La2PtTe (R3m) / r²SCAN+rVV10 / mean Bader atomic volume of lanthanum: 23.8 Å^3 / mean Bader atomic volume of platinum: 34.4 Å^3 / mean Bader atomic volume of tellurium: 42.7 Å^3